Simulation summary

formula  theory  remark  intralayer hop rate per path on the terrace, 25 °C [s⁻¹]  intralayer hop rate per path on the terrace, 100 °C [s⁻¹]  intralayer hop rate per path on the terrace, 250 °C [s⁻¹]  intralayer hop rate per path on the terrace, 400 °C [s⁻¹]
lone Sn adatom on stepped Cu(111) at the B step (triangular microfacet)  transition-state theory on RPBE with r2SCAN+rVV10's prefactor  the same calculation in r2SCAN+rVV10 missed its lab check on barriers; only a scale, as the barrier is under 3 kT  2.7e+11  3.6e+11  5e+11  6e+11